Calculated properties

compound  system  method  remark  result
Si adsorbed on free-standing single-layer 2H-WS2  -  HSE06  -  preferred charge state when the Fermi level lies at the middle of the band gap 0.00 e; maximum stable charge state 2 e; lower limit of the stable charge-state range 0.00 e
amorphous indium gallium zinc oxide with an atomic ratio of In:Ga:Zn = 1:4:1  In atom (neighbours O at 2.04, 2.11, 2.15, 2.18 and 2.22 Å; nearest metal Ga at 2.94 Å; 4.61 Å from the defect) at an O vacancy (charge +1; the missing O was bonded to 1 In and 2 Ga; nearest metals Ga at 1.7 Å, In at 2.2 Å, Ga at 2.7 Å, In at 3.4 Å and Ga at 3.4 Å)  r2SCAN  a learned potential made the glass; this form is never the stable one in HSE06  s-like net spin within the atom's PAW radius 0.008 electrons; spin-up minus spin-down p occupancy of the atom's PAW sphere 0.005 electrons; d-projected spin population within the atomic PAW sphere 0.002 electrons